Computed values

Q: What does harmonic transition-state theory on rev-vdW-DF2 give for the reaction Rh(EtCp)(chd)* → Rh(chd)* + (EtCp)* on Rh(211) precovered with 7.9 NH per nm² (1.78 nm² cell, chd: 1,3-cyclohexadiene) (remark: this method missed its lab check on clean surfaces' barriers; only an estimate, as no saddle converged; may be too fast, as any rise to the separated fragments isn't counted)?
A: The log₁₀ of the forward rate constant k_f (s⁻¹) at 200 °C is -4.6, the log₁₀ of the forward rate constant k_f (s⁻¹) at 300 °C is -1.7, the log₁₀ of the forward rate constant k_f (s⁻¹) at 400 °C is 0.3 and the decadic logarithm of the reactive sticking coefficient at 300 °C in the absence of blocking by the layer is -10.9.

Task: estimate the harmonic transition-state theory on optB88-vdW//rev-vdW-DF2 result for the reaction Zn(C2H5)2* → Zn(C2H5)* + C2H5* on Ir(111) precovered with 1.9 hfac per nm² (1.61 nm² cell, hfac: hexafluoroacetylacetonate) (remark: the same calculation in rev-vdW-DF2 missed its lab check on clean surfaces' barriers; may be too fast, as any rise to the separated fragments isn't counted; further bonds break past the saddle).
Answer: log₁₀ of the forward rate constant k_f (s⁻¹) at 200 °C 12.3, log₁₀ of the forward rate constant k_f (s⁻¹) at 300 °C 12.3, log₁₀ of the forward rate constant k_f (s⁻¹) at 400 °C 12.3 and decadic logarithm of the reactive sticking coefficient at 300 °C in the absence of blocking by the layer 0.0

Q: What does harmonic transition-state theory on rev-vdW-DF2 give for the reaction HfCp2Cl2* → HfCp2Cl* + Cl* on Hf/N-terminated HfN(100) (remark: this method missed its lab check on barriers; the saddle has no imaginary mode on a rigid slab)?
A: The log₁₀ of the forward rate constant k_f (s⁻¹) at 200 °C is 6.1, the log₁₀ of the forward rate constant k_f (s⁻¹) at 300 °C is 7.2, the log₁₀ of the forward rate constant k_f (s⁻¹) at 400 °C is 7.9, the log10 of the reverse reaction rate per site in s⁻¹ at unit coverages and 300 °C is -2.9 and the log10 of the fraction of gas-phase collisions with the surface that lead to reaction at 300 °C is 0.0.

Q: What does harmonic transition-state theory on r2SCAN+rVV10//rev-vdW-DF2 give for the reaction Zr(CH3)CpCl2* → ZrCpCl2* + CH3* on Al-terminated D023-ZrAl3(110) (remark: the same calculation in rev-vdW-DF2 missed its lab check on barriers)?
A: The log₁₀ of the forward rate constant k_f (s⁻¹) at 200 °C is 12.0, the log₁₀ of the forward rate constant k_f (s⁻¹) at 300 °C is 12.1, the log₁₀ of the forward rate constant k_f (s⁻¹) at 400 °C is 12.2 and the log10 of the reverse reaction rate per site in s⁻¹ at unit coverages and 300 °C is 6.9.

Q: What does harmonic transition-state theory on RPBE//rev-vdW-DF2 give for the reaction chd* → cyclo[CH2CHCHCHCHCH]* + H* on Mo(110) precovered with 2.3 acac per nm² (1.75 nm² cell, acac: acetylacetonate, chd: 1,3-cyclohexadiene) (remark: the layer has a lower arrangement that the search missed; may be too fast, as any rise to the separated fragments isn't counted; the reactant is unbound in this method, so this means little)?
A: The log₁₀ of the forward rate constant k_f (s⁻¹) at 200 °C is 10.2, the log₁₀ of the forward rate constant k_f (s⁻¹) at 300 °C is 10.7 and the log₁₀ of the forward rate constant k_f (s⁻¹) at 400 °C is 11.0.

Task: estimate the harmonic transition-state theory on r2SCAN+rVV10//rev-vdW-DF2 result for the Si3H8* → SiH3SiH2* + SiH3* step on Si-terminated tetragonal-phase WSi2(112) at a CO pre-coverage of 9.6 nm⁻² (cell cross-section 1.24 nm^2) (remark: the same calculation in rev-vdW-DF2 missed its lab check on clean surfaces' barriers; the surface itself rearranges; the layer rearranges into a lower form than its reference; the layer has a lower arrangement that the search missed; counts from the reactant's rearranged layer; the search may have missed a lower arrangement of the layer; may include a further rebuilding of the surface; the layer is metastable; a lower path may have been missed; no saddle, and the path may rise further).
Answer: log₁₀ of the forward rate constant k_f (s⁻¹) at 200 °C -16.9, log₁₀ of the forward rate constant k_f (s⁻¹) at 300 °C -11.6 and log₁₀ of the forward rate constant k_f (s⁻¹) at 400 °C -7.8

Task: estimate the harmonic transition-state theory on r2SCAN+rVV10//rev-vdW-DF2 result for the reaction Ti(CH3)2Cp2* → Ti(CH3)2(Cp)* + (Cp)* on Si-terminated C54-TiSi2(111) precovered with 3.9 N(CH3)2 per nm² (cell cross-section 1.82 nm^2) (remark: the same calculation in rev-vdW-DF2 missed its lab check on clean surfaces' barriers; the search may have missed a lower arrangement of the layer; a lower path may have been missed; only an estimate, as no saddle converged; may be too fast, as any rise to the separated fragments isn't counted).
Answer: log₁₀ of the forward rate constant k_f (s⁻¹) at 200 °C -14.8, log₁₀ of the forward rate constant k_f (s⁻¹) at 300 °C -9.4, log₁₀ of the forward rate constant k_f (s⁻¹) at 400 °C -5.6 and decadic logarithm of the reactive sticking coefficient at 300 °C in the absence of blocking by the layer -21.9

Task: estimate the harmonic transition-state theory on optB88-vdW//rev-vdW-DF2 result for CoCl2* dissociation to CoCl* and Cl* on the Al/Co-terminated CoAl(110) surface at a preadsorbed Al coverage of 14.3 nm⁻² (cell cross-section 0.91 nm^2) (remark: the same calculation in rev-vdW-DF2 missed its lab check on clean surfaces' barriers; an adsorbed state may be short-lived; it may split as it lands).
Answer: log₁₀ of the forward rate constant k_f (s⁻¹) at 200 °C 10.4, log₁₀ of the forward rate constant k_f (s⁻¹) at 300 °C 10.8 and log₁₀ of the forward rate constant k_f (s⁻¹) at 400 °C 11.0

Q: What does harmonic transition-state theory on r2SCAN+rVV10//rev-vdW-DF2 give for RuCl(CO)3(a) → RuCl(CO)2(a) + CO(a) on the ruthenium (0001) surface (remark: the same calculation in rev-vdW-DF2 missed its lab check on barriers; a ligand is bound by another atom than usual; an earlier saddle may be higher)?
A: The log₁₀ of the forward rate constant k_f (s⁻¹) at 200 °C is 7.2, the log₁₀ of the forward rate constant k_f (s⁻¹) at 300 °C is 8.5 and the log₁₀ of the forward rate constant k_f (s⁻¹) at 400 °C is 9.3.

Task: estimate the harmonic transition-state theory on RPBE//rev-vdW-DF2 result for the reaction Ni(CH2CHCH2)(Cp)* → Ni(CH2CHCH2)* + (Cp)* on Si-terminated NiSi2(111) precovered with 15.6 Ni per nm² (cell cross-section 1.15 nm^2) (remark: close to its periodic image, so may depend on the cell's size; may be too fast, as any rise to the separated fragments isn't counted).
Answer: log₁₀ of the forward rate constant k_f (s⁻¹) at 200 °C 13.0, log₁₀ of the forward rate constant k_f (s⁻¹) at 300 °C 13.1, log₁₀ of the forward rate constant k_f (s⁻¹) at 400 °C 13.1 and log10 of the fraction of gas-phase collisions with the surface that lead to reaction at 300 °C -1.9

Q: What does harmonic transition-state theory on optB88-vdW//rev-vdW-DF2 give for the reaction Cu(Me-amd)* + H* → Cu* + HMe-amd* on Al/Cu-terminated η2-CuAl(001) (axes b < c < a) (HMe-amd: N,N'-dimethylacetamidine, Me-amd: N,N'-dimethylacetamidinate) (remark: the same calculation in rev-vdW-DF2 missed its lab check on barriers; the saddle is only one stage's, and another may be higher; DFT didn't follow the whole path)?
A: The log10 k_fwd (s⁻¹ per site, unit coverages) at 200 °C is -4.0, the log10 k_fwd (s⁻¹ per site, unit coverages) at 300 °C is -1.2, the log10 k_fwd (s⁻¹ per site, unit coverages) at 400 °C is 0.8 and the log10 of the reverse reaction rate per site in s⁻¹ at unit coverages and 300 °C is 1.2.

Task: estimate the harmonic transition-state theory on optB88-vdW//rev-vdW-DF2 result for the elementary step AlHCl* + * → AlH* + Cl* on NiAl(100) with Al termination (remark: the same calculation in rev-vdW-DF2 missed its lab check on barriers; an earlier saddle may be higher).
Answer: log₁₀ of the forward rate constant k_f (s⁻¹) at 200 °C 9.4, log₁₀ of the forward rate constant k_f (s⁻¹) at 300 °C 9.9, log₁₀ of the forward rate constant k_f (s⁻¹) at 400 °C 10.2 and log10 of the reverse reaction rate per site in s⁻¹ at unit coverages and 300 °C 6.9

Q: What does harmonic transition-state theory on optB88-vdW//rev-vdW-DF2 give for the reaction Si3H8* → SiH3SiH2* + SiH3* on Si-terminated CoSi2(111) precovered with 0.7 iPr-dad per nm² (1.49 nm² cell, iPr-dad: 1,4-diisopropyl-1,4-diazabutadiene) (remark: the same calculation in rev-vdW-DF2 missed its lab check on clean surfaces' barriers)?
A: The log₁₀ of the forward rate constant k_f (s⁻¹) at 200 °C is 2.0, the log₁₀ of the forward rate constant k_f (s⁻¹) at 300 °C is 3.7, the log₁₀ of the forward rate constant k_f (s⁻¹) at 400 °C is 4.9, the log10 of the reverse reaction rate per site in s⁻¹ at unit coverages and 300 °C is -6.8 and the decadic logarithm of the reactive sticking coefficient at 300 °C in the absence of blocking by the layer is -6.0.

Task: estimate the harmonic transition-state theory on r2SCAN+rVV10//rev-vdW-DF2 result for the reaction TaCp(NH)* → TaCpN* + H* on N-terminated ε-TaN(10-11) (remark: the same calculation in rev-vdW-DF2 missed its lab check on barriers; the barrier may be too low, as DFT didn't follow the whole path).
Answer: log₁₀ of the forward rate constant k_f (s⁻¹) at 200 °C 6.2, log₁₀ of the forward rate constant k_f (s⁻¹) at 300 °C 7.4, log₁₀ of the forward rate constant k_f (s⁻¹) at 400 °C 8.2 and log10 of the reverse reaction rate per site in s⁻¹ at unit coverages and 300 °C 0.4

Task: estimate the harmonic transition-state theory on optB88-vdW//rev-vdW-DF2 result for Al(CH3)2Cl* ⟶ Al(CH3)2* + Cl* on a 5.6 nm⁻² Cl-precovered, Al-terminated RuAl(100) surface (cell cross-section 1.07 nm^2) (remark: the same calculation in rev-vdW-DF2 missed its lab check on clean surfaces' barriers; the search may have missed a lower arrangement of the layer; only an estimate, as no saddle converged; may be too fast, as any rise to the separated fragments isn't counted).
Answer: log₁₀ of the forward rate constant k_f (s⁻¹) at 200 °C 1.9, log₁₀ of the forward rate constant k_f (s⁻¹) at 300 °C 3.9 and log₁₀ of the forward rate constant k_f (s⁻¹) at 400 °C 5.2

Task: estimate the harmonic transition-state theory on r2SCAN+rVV10//rev-vdW-DF2 result for the elementary step CH3CHCH2* → CH2CHCH2* + H* at the N/Ti-terminated (100) surface of TiN (remark: the same calculation in rev-vdW-DF2 missed its lab check on barriers).
Answer: log₁₀ of the forward rate constant k_f (s⁻¹) at 200 °C 1.5, log₁₀ of the forward rate constant k_f (s⁻¹) at 300 °C 3.3, log₁₀ of the forward rate constant k_f (s⁻¹) at 400 °C 4.6, log10 of the reverse reaction rate per site in s⁻¹ at unit coverages and 300 °C 4.6 and log10 of the fraction of gas-phase collisions with the surface that lead to reaction at 300 °C -7.8

Q: What does harmonic transition-state theory on rev-vdW-DF2 give for the elementary step AlCl3* → AlCl2* + Cl* on the Al/Cu-terminated θ-CuAl2(101) surface (remark: this method missed its lab check on barriers)?
A: The log₁₀ of the forward rate constant k_f (s⁻¹) at 200 °C is 12.1, the log₁₀ of the forward rate constant k_f (s⁻¹) at 300 °C is 12.2, the log₁₀ of the forward rate constant k_f (s⁻¹) at 400 °C is 12.3, the log10 of the reverse reaction rate per site in s⁻¹ at unit coverages and 300 °C is 12.1 and the log10 of the fraction of gas-phase collisions with the surface that lead to reaction at 300 °C is 0.0.

Task: estimate the harmonic transition-state theory on r2SCAN+rVV10//rev-vdW-DF2 result for the reaction MoCl5* + H* → MoCl4* + HCl* on Si-terminated Mo3Si(110) precovered with 14.8 H per nm² (cell cross-section 1.35 nm^2) (remark: the same calculation in rev-vdW-DF2 missed its lab check on clean surfaces' barriers; the layer rearranges into a higher form than its reference, and a lower one may exist; only an estimate, as no saddle converged; may be too fast, as any rise to the separated fragments isn't counted).
Answer: log10 k_fwd (s⁻¹ per site, unit coverages) at 200 °C -1.6, log10 k_fwd (s⁻¹ per site, unit coverages) at 300 °C 1.2 and log10 k_fwd (s⁻¹ per site, unit coverages) at 400 °C 3.1

Task: estimate the harmonic transition-state theory on optB88-vdW//rev-vdW-DF2 result for the reaction Mo(N(CH3)2)4* → Mo(N(CH3)2)3* + N(CH3)2* on Si-terminated tetragonal MoSi2(112) precovered with 4.8 CH3 per nm² (cell cross-section 1.65 nm^2) (remark: the same calculation in rev-vdW-DF2 missed its lab check on clean surfaces' barriers; the surface itself rearranges; the layer rearranges into a higher form than its reference, and a lower one may exist; DFT didn't follow the whole path; may be too fast, as any rise to the separated fragments isn't counted).
Answer: log₁₀ of the forward rate constant k_f (s⁻¹) at 200 °C -15.6, log₁₀ of the forward rate constant k_f (s⁻¹) at 300 °C -11.3, log₁₀ of the forward rate constant k_f (s⁻¹) at 400 °C -8.3 and decadic logarithm of the reactive sticking coefficient at 300 °C in the absence of blocking by the layer -21.9

Q: What does harmonic transition-state theory on rev-vdW-DF2 give for the elementary step SiCl2OC(CH3)(CHC(CH3)(O))(ads) → SiClOC(CH3)(CHC(CH3)(O))(ads) + Cl(ads) on ScSi(010) with Sc/Si termination, indexed with axes c < a < b (remark: this method missed its lab check on barriers)?
A: The log₁₀ of the forward rate constant k_f (s⁻¹) at 200 °C is 11.8, the log₁₀ of the forward rate constant k_f (s⁻¹) at 300 °C is 12.0, the log₁₀ of the forward rate constant k_f (s⁻¹) at 400 °C is 12.2 and the log10 of the reverse reaction rate per site in s⁻¹ at unit coverages and 300 °C is 1.9.

Q: What does harmonic transition-state theory on optB88-vdW//rev-vdW-DF2 give for the reaction Hf(MeCp)2(CH3)* → Hf(MeCp)(CH3)* + (MeCp)* on Si-terminated HfSi(210) (axes b < c < a) (remark: the same calculation in rev-vdW-DF2 missed its lab check on barriers)?
A: The log₁₀ of the forward rate constant k_f (s⁻¹) at 200 °C is 9.6, the log₁₀ of the forward rate constant k_f (s⁻¹) at 300 °C is 10.2, the log₁₀ of the forward rate constant k_f (s⁻¹) at 400 °C is 10.6 and the log10 of the reverse reaction rate per site in s⁻¹ at unit coverages and 300 °C is 6.0.

Q: What does harmonic transition-state theory on rev-vdW-DF2 give for SiCl2* dissociation to SiCl* and Cl* on the Co/Si-terminated CoSi(100) surface at a preadsorbed O coverage of 10.2 nm⁻² (cell cross-section 1.17 nm^2) (remark: this method missed its lab check on clean surfaces' barriers; the surface itself rearranges; the layer rearranges into a lower form than its reference; the saddle has no imaginary mode on a rigid slab; counts from the reactant's rearranged layer; may include a further rebuilding of the surface)?
A: The log₁₀ of the forward rate constant k_f (s⁻¹) at 200 °C is 12.4, the log₁₀ of the forward rate constant k_f (s⁻¹) at 300 °C is 12.4 and the log₁₀ of the forward rate constant k_f (s⁻¹) at 400 °C is 12.4.

Task: estimate the harmonic transition-state theory on RPBE//rev-vdW-DF2 result for Co(acac)2* + O* → Co(acac)* + CH3C(O)2CHC(CH3)O* on Co(0001) (acac: acetylacetonate) (remark: only an estimate, as no saddle converged).
Answer: log10 k_fwd (s⁻¹ per site, unit coverages) at 200 °C -13.9, log10 k_fwd (s⁻¹ per site, unit coverages) at 300 °C -9.2, log10 k_fwd (s⁻¹ per site, unit coverages) at 400 °C -6.0 and log10 of the reverse reaction rate per site in s⁻¹ at unit coverages and 300 °C -3.5

Q: What does harmonic transition-state theory on rev-vdW-DF2 give for the dissociation of adsorbed MoN(PF3) into adsorbed Mo(PF3) and N on Mo/N-terminated β-Mo2N(001) (remark: this method missed its lab check on barriers; a ligand is bound by another atom than usual)?
A: The log₁₀ of the forward rate constant k_f (s⁻¹) at 200 °C is 3.8, the log₁₀ of the forward rate constant k_f (s⁻¹) at 300 °C is 5.3 and the log₁₀ of the forward rate constant k_f (s⁻¹) at 400 °C is 6.4.